| Crystal | Space group | System | Method | Remark | Result |
|---|---|---|---|---|---|
| GeSi3 | P-4m2 | O on Ge's site, an ordered alloy | DD-RSH-CAM | this method missed its lab check | (-1/0) acceptor level above the valence band 0.76 eV; (-1/0) acceptor level below the conduction band 0.13 eV |
| interstitial Co in amorphous HfSiO4 | - | mean of per-cell minimum-energy sites | PBEsol on r2SCAN geometries | not checked against measurements; a learned potential made the glass | (+1/+2) double donor level above the valence band 1.99 eV |
| beta-Si3N4 | - | Sb-on-Si substitution, global-minimum configuration found for each charge state | DFT-r2SCAN | not checked against measurements | (-1/+1) transition level above the valence band 2.19 eV; dε(+1/-1)/dP, referenced to the VBM -2 meV/GPa; linear pressure coefficient of E_CBM − ε(+1/-1) 17 meV/GPa |
| arsenic atom replacing selenium in a free-standing InSe monolayer | - | - | r2SCAN+rVV10 | such values missed their lab check | (0/+1) donor level above the valence band -0.10 eV; (0/+1) donor level below the conduction band 2.17 eV; ε(+1/0) vs. vacuum -6.37 eV; (-1/0) acceptor level above the valence band 0.92 eV; (-1/0) acceptor level below the conduction band 1.15 eV; ε(0/-1) vs. vacuum -5.35 eV |
| Al_ad on free-standing ML phosphorene | - | - | r2SCAN+rVV10 with spin–orbit coupling | such values missed their lab check | (0/+1) donor level above the valence band 0.54 eV; (0/+1) donor level below the conduction band 0.50 eV; ε(+1/0) vs. vacuum -4.66 eV; (-1/0) acceptor level above the valence band 1.20 eV; (-1/0) acceptor level below the conduction band -0.17 eV; ε(0/-1) vs. vacuum -4.00 eV |
| wurtzite InN | No. 186 | Zn in an interstitial position | DD-RSH-CAM + a hydrogenic model with r2SCAN's band mass | an unsure finite-size correction; a lower state may be missing; this method missed its lab check | (+1/+2) double donor level above the valence band 0.66 eV; (+1/+2) double donor level below the conduction band 0.02 eV; (0/+1) donor level above the valence band 0.68 eV; (0/+1) donor level below the conduction band 0.00 eV |
| α-quartz SiO2 | P3221 | interstitial Na, net spin 1 μB at charge 0 and 0 μB at charge -1, in a metastable form at charge 0 | DFT-HSE06 | one charge is never the lowest (negative U) | (-1/0) acceptor level above the valence band 5.36 eV; (-1/0) acceptor level below the conduction band 2.47 eV |
| C_S substitutional impurity in unsupported Janus monolayer MoSSe with 2H structure | - | - | dielectric-dependent range-separated hybrid r2SCAN | such values missed their lab check | (0/+1) donor level above the valence band 0.15 eV; (0/+1) donor level below the conduction band 2.45 eV; ε(+1/0) vs. vacuum -6.19 eV; (-1/0) acceptor level above the valence band 1.71 eV; (-1/0) acceptor level below the conduction band 0.88 eV; ε(0/-1) vs. vacuum -4.62 eV |
| InGaZnO4 | P2/m | interstitial N, with its cations ordered, net spin 1 μB at charge +2 and 2 μB at charge +1, in a metastable form at charge +2 | DD-r2SCAN | one charge is never the lowest (negative U) | (+1/+2) double donor level above the valence band 1.09 eV; (+1/+2) double donor level below the conduction band 3.00 eV |
| ordered Hf0.5Zr0.5O2 | No. 4 | N-on-O substitution, chemically ordered alloy, host site 2a with 2 Zr/1 Hf/1 O coordination, d_avg = 2.21 Å | DFT-HSE06 | the host's gap may be too narrow; not checked against measurements | (+3/+4) transition level above the valence band 0.95 eV; (+3/+4) transition level below the conduction band 4.79 eV; (-1/0) acceptor level above the valence band 2.20 eV; (-1/0) acceptor level below the conduction band 3.55 eV |
| wurtzite AlN | P63mc | interstitial Ta | G0W0 from r2SCAN + r2SCAN relaxation energies | a lower state may be missing; the guest may have taken a host atom's site; spin-orbit coupling matters here, and is left out; less sure for a partly filled d or f shell; an unsure finite-size correction; the host's gap may be too narrow; not converged with the cell's size; not checked against measurements | (+4/+5) transition level above the valence band 1.65 eV |
| anosovite-type Ta3N5 | - | Li in an interstitial position | HSE06 + a hydrogenic model with r2SCAN's band mass | a lower state may be missing; this method missed its lab check | (0/+1) donor level above the valence band 2.27 eV; (0/+1) donor level below the conduction band 0.00 eV |
| cubic CaF2 | - | O-on-F substitution, global-minimum configuration found for each charge state | DFT-HSE06 | not checked against measurements | (-1/0) acceptor level above the valence band 4.19 eV; dε(0/-1)/dP, referenced to the VBM 23 meV/GPa; linear pressure coefficient of E_CBM − ε(0/-1) 53 meV/GPa |
| normal spinel Al2MgO4 | - | Cu in an interstitial position | DFT-HSE06 | a lower state may be missing; less sure for a partly filled d or f shell; the host's gap may be too narrow; this method missed its lab check | (+1/+2) double donor level above the valence band 2.37 eV; (+1/+2) double donor level below the conduction band 4.81 eV |
| intralayer W interstitial in freestanding monolayer 2H-WSe2 under 4% biaxial tensile strain | - | - | dielectric-dependent range-separated hybrid r2SCAN | such values missed their lab check | (0/+1) donor level above the valence band 0.72 eV; (0/+1) donor level below the conduction band 1.23 eV; ε(+1/0) vs. vacuum -5.13 eV |
| polar orthorhombic HfO2 | No. 29 | Ru-on-Hf substitution | DFT-HSE06 | less sure for a partly filled d or f shell; the host's gap may be too narrow | (+1/+2) double donor level above the valence band 0.64 eV; (+1/+2) double donor level below the conduction band 5.44 eV; (0/+1) donor level above the valence band 1.87 eV; (0/+1) donor level below the conduction band 4.20 eV; (-1/0) acceptor level above the valence band 2.71 eV; (-1/0) acceptor level below the conduction band 3.36 eV |